Computed values

compound, space group, case, method, remark, result
PuGe3, Pm-3m, -, PBEsol, not the ground state, elastic stiffness c44 64.24 GPa; maximum spin magnetic moment on a single atom 4.568 Bohr magnetons; ν_VRH 0.242; polycrystalline longitudinal elastic wave velocity v_l 4.035 km/s; polycrystalline shear wave velocity 2.355 km/s; Debye temperature from elastic wave velocities 295.2 K
Mo₂TaC₂, R3̄m, -, HISS, -, theoretical electronic band gap 0.00 eV
URb₂Br₆, Fm3̄m, (001) in-plane biaxial strain of +4.5%, PBEsol, -, maximum spin magnetic moment on a single atom 1.919 Bohr magnetons; E_strained − E_unstrained 5.267 meV per atom; average in-plane stress (tensile positive) 0.495 GPa
SnCdPb₂S₄, P4mm, -, r2SCAN, -, V/N 24.8 A^3/atom